Simulation summary

r2SCAN+rVV10 run on a free-standing (-101) film of 8 cation layers cut from monoclinic (P21/c) HfO2, with 4 H2O taken up on each face per 35 Å² cell (remark: not checked against measurements) finished: (d_1,2 − d_bulk)/d_bulk for cation planes numbered from the surface (mean over both sides of the slab) = 2.4 %, (d_2,3 − d_bulk)/d_bulk for cation planes numbered from the surface (mean over both sides of the slab) = 1.0 %, (d_4,5 − d_bulk)/d_bulk for cation planes numbered from the surface (mean over both sides of the slab) = 0.6 %